Simulation summary

scission of surface-bound Ir(CH2CHCH2)3 into surface-bound Ir(CH2CHCH2)2 and CH2CHCH2 on Ir(111) predosed with O to 5.0 atoms/nm², 1.61 nm² cell | r2SCAN+rVV10//rev-vdW-DF2 (remark: the same calculation in rev-vdW-DF2 missed its lab check on clean surfaces' barriers; any barrier to entering the layer is left out; DFT didn't follow the whole path) | transition-state energy referenced to the vapor-phase reactant -1.61 eV
bixbyite diindium trioxide, native oxygen interstitial paired with titanium incorporated on the indium sublattice (O_i–Ti_In), charge +1, C1 symmetry, local vibrational mode: the only one, mainly a stretch of O-O | r2SCAN (remark: its lab check passed, but had no case like this) | harmonic frequency 924 cm⁻¹ | harmonic vibrational frequency with ¹⁸O substituted for ¹⁶O at the defect O atom 899 cm⁻¹ | localized-mode frequency in the harmonic approximation with an O at 1.46 Å from the defect's O labeled as ¹⁸O rather than ¹⁶O 898 cm⁻¹
a-GaZnO (Ga:Zn = 2:1), O atom (bonded to 3 Ga and 1 Zn; 2.94 Å from the defect) at interstitial H (charge +1; as a hydroxyl; nearest metals Zn at 2.4 Å, Ga at 2.4 Å, Ga at 2.5 Å, Zn at 2.6 Å and Ga at 2.7 Å) | HSE06 on r2SCAN geometries (remark: such values missed their lab check; a learned potential made the glass) | ¹⁷O quadrupolar coupling constant C_Q 4.12 MHz
hafnon (hafnium(IV) silicate), oxygen-site vacancy paired with aluminum incorporated on the silicon sublattice (V_O–Al_Si), charge 0, Cs symmetry, local vibrational mode: the highest of 2, in a phonon gap | RPBE at r2SCAN's lattice (remark: its lab check passed, but had no case like this) | harmonic frequency 827 cm⁻¹
O vacancy near the interface of SiO2 on Si3N4 (model 2), 0.6 Å into the amorphous SiO2 from interface 1, at a site bonded to 2 Si | r2SCAN (remark: one site in one model; the same calculation in HSE06 missed its lab check) | defect effective U parameter centered on charge state +1 -0.04 eV | defect effective U parameter centered on charge state 0 2.63 eV | defect effective U parameter centered on charge state -1 1.34 eV
clean Mo(110), ordered monolayer of the alcohol C10H5F17O (R-OH → RO* + ½ H2, R = 1H,1H,2H,2H-perfluorodecyl), 3.58 molecules per nm², 1 per cell | optB88-vdW on rev-vdW-DF2 geometries (remark: not checked against measurements) | ΔE_rxn per molecule (vs uncoated surface + gas, negative if favourable) -2.90 eV
α-aluminum(III) oxide in R-3c, no. 167, tin incorporated on the aluminum sublattice (Sn_Al), net spin 0 μB at charge +1 and 1 μB at charge 0 | HISS (remark: one charge is never the lowest (negative U)) | configuration-coordinate difference ΔQ between the q = +1 and q = 0 equilibrium geometries 2.55 amu^½ Å | maximum ionic displacement between the +1 and 0 charge states 0.19 Å
amorphous In-Ga-Zn oxide (In:Ga:Zn = 3:2:1), In atom (bonded to 7 O at 2.10 to 2.62 Å), defect-free, quenched sample 4 | LAK on r2SCAN geometries (remark: such values missed their lab check, which had only other elements; a learned potential made the glass) | ¹¹⁵In NMR quadrupolar coupling parameter C_Q -317 MHz
amorphous HfO2 bearing 6.7 OH groups per square nanometer, Cl atom (bonded to S; accepting an H bond from O; one of 2 alike) of intact adsorbed SOCl2, coverage 0.84 per nm² | HSE06 ΔSCF on r2SCAN+rVV10 geometries (remark: not checked against measurements; one small patch, and a learned potential made the glass; at best metastable, as a reacted form is lower; less sure, as electrons probably drifted into a level that the hole pulls down) | chemical shift ΔEb of the chlorine 2p3/2 binding energy relative to chlorine bonded to sulfur in SOCl2 vapour -1.82 eV
alpha-quartz silicon(IV) oxide in P3_221, no. 154, interstitial sodium atom paired with sulfur incorporated on the oxygen sublattice (Na_i–S_O), charge 0, spin 1/2, about C1 symmetry, nucleus: O with 2 Si at 1.59 to 1.70 Å and 1 Na at 2.17 Å, 1.7 Å from the atom with the most spin | HSE06 | p-orbital spin population in the atom's PAW sphere 0.009 electrons
Co(CH2CHCH2)(CO)3 adsorbate on the CoSi(100) slab with mixed Co–Si termination and a pre-existing adlayer of 5.1 CH3 units per nm², 1.56 nm² cell | optB88-vdW//rev-vdW-DF2 (remark: the same calculation in rev-vdW-DF2 missed its lab check on clean surfaces; an adsorbed state may be short-lived) | change in adsorbate binding energy from the clean surface (positive = weakened, negative = strengthened) 0.55 eV
hexagonal-phase La2O3(0001), bare, band of the Hf-O stretch of O bonded to Hf and two La (one mode per cell) at the reacting site after the step HfCl4 → HfCl3* + Cl*, 1.2 nm² cell | r2SCAN+rVV10 (remark: other bonds also changed, which the equation doesn't show; the product may have lower forms) | average interatomic distance in the bonds that stretch 1.911 Å | Cartesian force constant of the bonded pair projected onto the bond axis 22.6 eV/Å² | relative weight of the specified vibration in the band 79 %
clean Rh(111), ordered monolayer of the alcohol C10H5F17O (R-OH → RO* + ½ H2, R = 1H,1H,2H,2H-perfluorodecyl), 2.68 molecules per nm², 1 per cell | rev-vdW-DF2 (remark: this kind of calculation missed its lab check; such changes were mostly too negative) | work function shift relative to the uncoated surface -0.70 eV
(0001) surface of β-Si3N4 terminated by NH2 (6.0 nm⁻²) and NH (6.0 nm⁻²), etch step (*N)2(*NH)SiCl + HF(g) + H2O(g) → (*N)2SiClF···*NH2 + H2O(g) (HF adding across the Si-N back bond (to *NH), with H2O as the proton's relay), 1.50 nm² cell | HSE06-D3(BJ)//r2SCAN+rVV10 (remark: r2SCAN+rVV10 missed its lab check on barriers) | reaction barrier measured from the adsorbed initial state 1.72 eV | TS energy relative to isolated reactants 0.39 eV | reverse barrier from an intermediate 0.97 eV
CoAl in Pm-3m, randomly placed interstitial C atoms, 6.1 per 100 lattice sites, begun with parallel moments | r2SCAN on PBEsol geometries (remark: not fully relaxed; this functional tends to overestimate metals' moments) | DOS at EF 0.30 states/(eV atom)
the reaction MoOCl4(g) + Si3H8(g) → MoSi2(s) + SiCl4(g) + 3 H2(g) + H2O(g) | ωB97M(2) with measured sublimation enthalpies and rev-vdW-DF2's formation energy of the solid (remark: the same calculation in ωB97M-V missed its lab check) | 298 K reaction enthalpy -5.68 eV
bare Ge(111), with adatoms and rest atoms (2×2), etch step CH3Cl(g) → CH3 (on 1 Ge) + Cl (on 1 Ge) (CH3Cl breaking its C-Cl bond), 1.66 nm² cell | transition-state theory on rev-vdW-DF2//r2SCAN+rVV10 (remark: not checked against measurements) | common logarithm of the rate in s⁻¹ per empty site for crossing the barrier from the gas at 1 Torr and 25 °C -4.5 | common logarithm of the rate in s⁻¹ per empty site for crossing the barrier from the gas at 1 Torr and 250 °C -1.6 | common logarithm of the rate in s⁻¹ per empty site for crossing the barrier from the gas at 1 Torr and 600 °C 0.2 | log10 of the forward rate constant (s⁻¹) at 25 °C, starting from the adsorbed reactant -0.3 | log10 of the forward rate constant (s⁻¹) at 250 °C, starting from the adsorbed reactant 4.7 | log10 of the forward rate constant (s⁻¹) at 600 °C, starting from the adsorbed reactant 7.4
(NH2 + H)/Si(100)-(2×1) (one pair per dimer, all NH2 on one side of the row), O atom (in CO2; bonded to C, and to Si of the surface) of reacted CO2 (inserted into a surface Si-Si bond), coverage 0.85 per nm² | r2SCAN ΔSCF on r2SCAN+rVV10 geometries (remark: not checked against measurements; other products may be lower) | chemical shift ΔEb of the oxygen 1s binding energy relative to oxygen bonded to carbon in CO2 vapour -5.19 eV | initial-state component of the O 1s binding energy shift with respect to O bound to C in gaseous CO2 -1.70 eV | final-state relaxation contribution to the O 1s chemical shift from oxygen bonded to carbon in the free CO2 molecule -3.49 eV
amorphous InGaZnO4 with 6.9 OH per nm², reaction O-BCl2* + H2O → O-BCl(OH)* + HCl (co-reactant's ligand exchange; following O-H* + BCl3 → O-BCl2* + HCl; the grafted B is bonded to one O and one OH of the surface), 1.16 nm² cell | HSE06-D3(BJ)//r2SCAN+rVV10 (remark: not checked against measurements; one patch of a glass that a learned potential made; the starting surface has a lower form) | energy change from the separated reactants to the separated products, at the energetically preferred site found -0.28 eV
amorphous InGaZnO_x (In/Ga/Zn molar ratio 1/3/6), O atom (bonded to 1 Ga and 3 Zn at 1.84 to 2.14 Å), defect-free, quenched sample 7 | LAK on r2SCAN geometries (remark: such values missed their lab check; a learned potential made the glass) | ¹⁷O quadrupolar coupling constant C_Q -2.14 MHz
Si-rich a-SiN:H (13% H) containing one added Ti atom, charge +1, Fermi level at mid-gap, mean over cells' lowest sites | DD-PBE0 on r2SCAN geometries (remark: not checked against measurements; the glass is a bond-switching model) | solution energy referenced to the isolated Ti atom -3.80 eV
clean Ru(0001), C atom (bonded to 2 H and 2 C; one of 2 alike) of intact adsorbed butanal, coverage 0.99 per nm² | RPBE ΔSCF on r2SCAN+rVV10 geometries (remark: not checked against measurements) | core-level C 1s binding-energy shift (relative to C bonded to 2 H and 2 C in gaseous butanal, a mean over 2 such atoms, after adding the adsorbate-free surface's work function) -1.36 eV
cubic carborundum in F-43m, no. 216, in tension along [210], other stresses relaxed | r2SCAN | E_strain at tensile strain ε = 30% 789.3 meV/atom | E_strain at tensile strain ε = 32.5% 877.3 meV/atom | E_strain at tensile strain ε = 35% 962.9 meV/atom
ordered Hf0.5Zr0.5O2 in Pc, no. 7, scandium incorporated on the hafnium sublattice paired with fluorine incorporated on the oxygen sublattice (Sc_Hf–F_O), polar orthorhombic phase, Hf and Zr in alternate (001) planes, charge +1, spin 1/2, on the O site with 2 Hf and 1 Zr at a mean 2.11 Å, about C1 symmetry, nucleus: O with 2 Zr at 2.03 to 2.27 Å and 1 Hf at 2.12 Å, 2.56 Å from the atom with the most spin | DD-PBE0 on HSE06 geometries (remark: a lower, rearranged state exists) | a_iso(¹⁷O) -14.0 MHz | anisotropic part b of the ¹⁷O hyperfine interaction (A∥ = a_iso + 2b) -18.2 MHz | CQ(¹⁷O) 2.09 MHz | Voronoi atomic spin population ρ 0.107 electrons
Si3Ge (P-4m2) doped with indium to 1.9×10²⁰ cm⁻³ (0.521% of the silicon sites), ordered alloy, periodic array of neutral dopants, site beside 2 Si and 2 Ge, at the undoped r2SCAN lattice, site symmetry mm2, no spin-orbit coupling | LAK on r2SCAN geometries (remark: the same calculation in HSE06 missed its lab check; another form is close in energy, and other methods may prefer it) | theoretical energy gap change due to doping, between the band edges of host character -0.075 eV
clean Co(0001), C atom (in CH3N; bonded to 3 H and N) of the adsorbed product of the step NMe2* → NMe* + CH3* (earlier: NMe2 is adsorbed alone), coverage 1.19 per nm² | RPBE ΔSCF on r2SCAN+rVV10 geometries (remark: not checked against measurements; the product may have lower forms) | core-level C 1s binding-energy shift (relative to C bonded to 3 H and N in gaseous HNMe2, after adding the adsorbate-free surface's work function) -1.42 eV
a-InGaO (In:Ga = 2:1), In atom (bonded to 5 O at 2.05 to 2.24 Å), defect-free, quenched sample 5 | LAK on r2SCAN geometries (remark: such values missed their lab check, which had only other elements; a learned potential made the glass) | ¹¹⁵In NMR quadrupolar coupling parameter C_Q 300 MHz
amorphous In-Ga-Zn oxide (In:Ga:Zn = 2:3:1), O atom (bonded to 2 In and 1 Ga; 3.70 Å from the defect) at an O vacancy with one H 2.5 Å away (charge -1; as H on metal; the missing O was bonded to 2 Ga and 1 Zn; the metals nearest to the vacant site are Ga at 1.4 Å, Zn at 1.6 Å, Ga at 2.9 Å, Ga at 3.4 Å and Zn at 3.4 Å) | r2SCAN (remark: such values missed their lab check; a learned potential made the glass; metals trap two of the electrons, and in HSE06 such forms are almost never as stable as charge +1) | ¹⁷O quadrupolar coupling constant C_Q 5.17 MHz | η (EFG) 0.34
hexagonal tantalum(III) nitride in P-62m, no. 189, vacancy-assisted zinc migration, on Ta's site, paired with a vacancy of Ta | RPBE on r2SCAN geometries (remark: not checked against measurements; may not be converged with the cell's size) | binding energy of the solute–vacancy pair (positive values mean binding) -0.30 eV
wurtzite gallium mononitride, native nitrogen interstitial paired with an interstitial hydrogen atom (N_i–H_i), net spin 0 μB at charge +2 and 1 μB at charge +1 | HSE06 (remark: the pair isn't bound at some charges; such values missed their lab check) | emission FWHM at 0 K for electron capture in charge state +2 0.51 eV
zincblende aluminium antimonide, interstitial silver atom (Ag_i) | DD-RSH-CAM (remark: a lower state may be missing; the guest may have taken a host atom's site; this method missed its lab check) | lower end of the stable charge-state range -1 e
bare Al(111), ordered monolayer of the carboxylic acid C8H8O2 (R-COOH → RCOO* + ½ H2, R = benzyl), 3.63 molecules per nm², 1 per cell | rev-vdW-DF2 (remark: not checked against measurements) | bare-substrate work function 4.25 eV